SiH2Cl2* → SiH2Cl* + Cl* on the Si-terminated NbSi2(10-12) surface with 3.9 N(CH3)2/nm² preadsorbed, in-plane cell area 1.53 nm²; optB88-vdW//rev-vdW-DF2 (remark: not checked against measurements; an adsorbed state may be short-lived; it may split as it lands; the surface itself rearranges); reaction energy (each species adsorbed separately) -0.68 eV